Task: estimate the GGA-PBEsol result for diffusion of the pair of substitutional Ti and a vacancy on Al sites along the (112)[1-10] symmetric tilt grain boundary in θ-CuAl2 (remark: not checked against measurements; the defect's lowest form includes an antisite, and might come apart).
Answer: energy of the defect at the boundary minus that of the same defect in bulk CuAl₂ -0.62 eV